cubic Si₃N₄ (Fd3̄m), lattice parameters set to Ge₃N₄ values
functional: B3LYP
theoretical Eg: 4.47 eV
experiment: unstrained Si3N4 (amorphous): band gap 5.0 eV (stoichiometric)